Formula & Case & Functional & Remark & Ag 3d5/2 binding energy (referenced to the Fermi level, calibrated to one measured line) [eV] & Silver 3d5/2 core-electron binding energy shift (ΔCEBE) from the same level in the substrate [eV] & Initial-state contribution to the Ag 3d5/2 core-level shift relative to the substrate peak [eV] & Final-state contribution to the Ag 3d5/2 core-level shift relative to the substrate peak [eV] \\
\hline
bare Ag(111) surface & surface Ag atom (bonded to 9 Ag, and to Cl of the adsorbate; level with the adsorbate-free surface's top heavy atom; one of 7 alike) beside the adsorbed product of the step MoCl5 → MoCl4* + Cl*, coverage 0.87 per nm² & r2SCAN ΔSCF on r2SCAN+rVV10 geometries & its lab check passed, but had no case like this; may be in another magnetic state; the product may have lower forms & 366.53 & -1.78 & -0.33 & -1.45 \\